Calculated properties

Formula, Space group, Functional, Intrinsic resistivity at 300 K [uOhm cm]
ZrNiAuAl, P-3m1, r2SCAN, 37.8